First-principles data

Q: What does DFT (LDA) give for a neutral tantalum self-interstitial (Ta$_\text{i}$) in TiTaC (space group Imma) (24-site supercell, all Δμ = 0 relative to the elemental phases) (remark: doubtful: it includes the strain energy of another functional's geometry)?
A: The formation enthalpy is 7.35 eV.